Computed values

formula & system & functional & d_min(B_ads-Ti_surf) [Å] \\
\hline
B2H6 adsorbed on bare Ti(0001) & coverage 0.84 per nm², reacted: split into BH2 (on Ti), BH3 (on Ti) and H (on Ti), 3 B-H bonds opened & vdW-DF2 & 2.24 \\